- MgGa2O4 [R3m, no. 160]: GGA-PBE energy relative to the Fd-3m structure 13.63 meV/atom
- SnS2 [Pa-3, no. 205]: PBE+D3(BJ) energy relative to the Fd-3m structure 201.1 meV/atom
- CdNi2O4 [I4_1/amd, no. 141]: PET-OMat-S (machine-learned potential) (remark: doubtful: it relaxed to a cell whose proportions differ from the given one's by over 8%) energy relative to the Fd-3m structure -6.32 meV/atom
- α-quartz GeO2 [P3_221, no. 154]: DFT-LDA (remark: doubtful) energy relative to the Fd-3m structure -150.5 meV/atom
- willemite-II Si3N4 [I-43d, no. 220]: r2SCAN+D4 energy relative to the Fd-3m structure -53.36 meV/atom
- TiS2 [P6_3/mmc, no. 194]: PBE+D3(BJ) energy relative to the Fd-3m structure 133.9 meV/atom
- CdAl [R-3m, no. 166]: GGA-PBE (remark: doubtful: it includes the strain energy of another functional's geometry) energy relative to the Fd-3m structure -81.86 meV/atom
- beta-Sn3N4 [P63/m]: PBEsol+D3(BJ) (remark: doubtful: it includes the strain energy of another functional's geometry) energy relative to the Fd-3m structure 200.1 meV/atom
- SnO2 [P6_222, no. 180]: r²SCAN (remark: doubtful: it includes the strain energy of another functional's geometry) energy relative to the Fd-3m structure -36.16 meV/atom
- MoO2 [P-3m1, no. 164]: SCAN (remark: doubtful: it includes the strain energy of another functional's geometry) energy relative to the Fd-3m structure -21.15 meV/atom